Calculated properties

Crystal & Symmetry & Functional & Result \\
\hline
rhombohedral Ba₂PdAl & R3m, No. 160 & r2SCAN+rVV10 & ⟨V_Bader⟩(Ba) 48.0 Å³; ⟨V_Bader⟩(Pd) 35.2 Å³; ⟨V_Bader⟩(Al) 21.5 Å³ \\
monoclinic LaRh₂As₂ & C2/m, No. 12 & DFT (r2SCAN) & average QTAIM charge of La 1.63 e; average QTAIM charge of Rh -0.49 e; average QTAIM charge of As -0.33 e \\
Mg4CdIn3 & P4/mmm & DFT (r2SCAN) & Cd 4d contribution to N(E_F) in states per eV per Cd atom 0.007; In 5s contribution to N(E_F) in states per eV per In atom 0.11; In 5p contribution to N(E_F) in states per eV per In atom 0.45 \\
monoclinic Pm₃OSF₅ & Pm, No. 6 & DFT (r2SCAN) & electron DOS mass m_de 0.77 m0; effective density of states for electrons at T = 300 K 1.7e+19 cm^-3; gap to the next-higher conduction band 0.80 eV; hole effective mass 4.0 m0; hole density-of-states effective mass 7.4 m0; effective density of states for holes at T = 300 K 5e+20 cm^-3 \\